DFT results

Task: estimate the r2SCAN+rVV10 result for selenium monosulfide (P1) (temperature: 300 K).
Answer: cubic forces at classical thermal displacements percent of harmonic 19, four phonon percent of heat carrying phonons scattering 13 and tunnelling percent of conductivity 13

Q: What does r2SCAN+rVV10 give for AlPSe (C2/m) (temperature: 300 K)?
A: The cubic forces at classical thermal displacements percent of harmonic is 16, the four phonon percent of heat carrying phonons scattering is 9 and the tunnelling percent of conductivity is 0.00.

Task: estimate the r²SCAN result for Na2Cu2Si4O11 (P-1) (temperature: 300 K).
Answer: cubic forces at classical thermal displacements percent of harmonic 14, four phonon percent of heat carrying phonons scattering 21 and tunnelling percent of conductivity 19

Task: estimate the r2SCAN+rVV10 result for WMo3Se4S4 (P3m1) (temperature: 600 K).
Answer: cubic forces at classical thermal displacements percent of harmonic 17, four phonon percent of heat carrying phonons scattering 4 and tunnelling percent of conductivity 0.00